Calculated properties

monoclinic C7H8O2S2 in P2_1/c; r2SCAN+rVV10; average Bader volume per C atom: 9.5 Å3; average Bader volume per H atom: 6.1 Å3; average Bader volume per O atom: 16.8 Å3; average Bader volume per S atom: 18.1 Å3
tetragonal SnGeMoO6 in P4_2nm; r2SCAN meta-GGA; average Bader volume per Sn atom: 9.8 Å3; average Bader volume per Ge atom: 6.3 Å3; average Bader volume per Mo atom: 10.5 Å3; average Bader volume per O atom: 12.0 Å3
LaTm3S6 in P21/m; r2SCAN meta-GGA; average Bader volume per La atom: 20.4 Å3; average Bader volume per Tm atom: 14.5 Å3; average Bader volume per S atom: 28.1 Å3
monoclinic C12H16Cu3N16O2 in C2/m; r2SCAN+rVV10; average Bader volume per Cu atom: 12.7 Å3; average Bader volume per C atom: 7.6 Å3; average Bader volume per O atom: 12.7 Å3; average Bader volume per N atom: 12.0 Å3; average Bader volume per H atom: 6.1 Å3